- orthorhombic Eu2SnP2 in Ibam: PBE+U magnetization M 2.83 μB/atom